GGA-PBEsol gives the band of the symmetric C-H stretch of CH3 bonded to N (one mode per cell) at the reacting site after the step SiMe3(NMe2) → SiMe3* + NMe2* on bare monoclinic HfO2 (-111) slab (1.3 nm² supercell) (remark: not checked against measurements; the product may have lower forms; rough, from few k-points) an in-plane IR intensity per cell (x + y) of 46 km/mol.
PBEsol at r2SCAN's lattice predicts that a pair made of B replacing Si and the H interstitial (B(Si)–H(i)) in α-quartz O2Si in P3_221 (q = 0, point group C1) has a length of the defect's H-O bond of 0.982 Å, a d(H···O) from the defect H to the closest acceptor it faces of 2.139 Å and an average B–O bond length over 3 bonds to the defect B of 1.377 Å.
rev-vdW-DF2 predicts that AlClI* dissociation to AlI* + Cl* on the CoAl(110) surface exposing both Al and Co (remark: this method puts whole depositions too far uphill; a bond is so stretched that an adsorbate may be little more than its pieces) has a surface reaction energy ΔE, each adsorbate in its own cell of 0.50 eV.
scalar-relativistic PBE0 predicts that an isolated pair of neutral Si and Re atoms (lowest electronic state found, relative to the separate atoms) (remark: not checked against measurements) has an interaction energy at a separation of 0.6 Å of 815.2 eV, an interaction energy at a separation of 0.7 Å of 480.8 eV and an interaction energy at a separation of 0.8 Å of 297.2 eV.
ωB97M-V//ωB97X-D3(BJ) gives gaseous Sn(SiH3)2 (name: bis(silyl)tin) a cation relaxation energy (E_rearranged − E_neutral geometry) of -0.91 eV and an E(anion, optimized) − E(anion, neutral geometry) of -0.15 eV.
GGA-PBEsol predicts that the band of the N-C stretch of CH3 bonded to N (mixed with the skeletal bend at Hf bonded to Ge and three N; N-C stretch of CH2 bonded to C and N; the higher in wavenumber of 2 such; one mode per cell) at the reacting site after the step Ge-H* + Hf(NEtMe)4 → Ge-Hf(NEtMe)3* + HNEtMe on hydrogen-terminated germanium (100)-(2×1) with one hydrogen atom at each end of every dimer (1.3 nm² supercell) (remark: not checked against measurements; the product may have lower forms) has an IR band intensity per simulation cell (electric field along the surface normal) of 1.2 km/mol.
PBEsol ΔSCF on r2SCAN+rVV10 geometries gives an O atom (bonded to F and 2 Al of the surface) of reacted atomic O (turned into FO (with F from the slab, on Al)) on α-Al2O3(0001) after fluorination, with 15.3 F atoms/nm² in bridge sites (adsorbed at an areal density of 0.73/nm²) (remark: its lab check passed, but had no case like this; other products may be lower; less sure, as electrons probably drifted into a level that the hole pulls down) an O 1s core-level binding energy (CLBE, from the surface's pre-adsorption vacuum level, aligned to one measured peak) of 540.39 eV and an oxygen 1s core-electron binding energy shift (ΔCEBE) from the same level in the substrate of 2.17 eV.
RPBE on r2SCAN+rVV10 geometries gives the (110) surface of tungsten with a 2×1 superstructure of oxygen in threefold hollows at half-monolayer coverage a work function of 4.87 eV.